Compound  Space group  Case  Functional  Remark  Surface formation energy [J/m²]  observed
Ge2Sb2Te5  Cm  (010) surface, 12.0 Å film  DFT-PBEsol  -  0.23  -
MnP-type PdSi  Pnma  (001) surface, 18.3 Å film  r2SCAN+rVV10+SOC  doubtful: it includes the strain energy of another functional's geometry  1.96  -
L11 NiCu  R-3m, no. 166  (10-10) surface, 5.6 Å film  EAM (force field)  -  1.82  -
alpha-quartz SiO2  -  (0001) surface, 10.9 Å film  DFT-PBE  doubtful: it includes the strain energy of another functional's geometry  2.29  SiO2 (quartz, P3121): mean surface energy 0.78 J/m² (powder)
SrAg2Hg intermetallic  Cmcm, no. 63  (001) surface, 11.3 Å film  PET-OMAD-S (machine-learned potential)  -  0.74  -
In4GaP3As2  R3m, no. 160  (11-20) surface, 8.3 Å film  LAK  doubtful: it includes the strain energy of another functional's geometry  0.60  -
GeSb2Te4  R-3m  (10-11) surface, 3.7 Å film  DFT-PBE  doubtful: it includes the strain energy of another functional's geometry  0.30  -
tungsten ruthenium oxide WRuO4  Cmmm, no. 65  (100) surface, 10.1 Å film  PET-OMAD-S (machine-learned potential)  -  1.65  -
C1b MnPtSb  -  (110) surface, 11.0 Å film  BLYP  doubtful: it includes the strain energy of another functional's geometry  0.71  -
ordered Ga0.5Al0.5P  R3m, no. 160  (11-20) surface, 7.7 Å film  PET-OMat-S (machine-learned potential)  -  0.82  -
La2Bi  I4/mmm  (100) surface, 6.9 Å film  AM05  -  0.94  -
calcium copper silicide CaCu2Si2  I4/mmm, no. 139  (100) surface, 4.1 Å film  DFT-PBE  -  1.15  -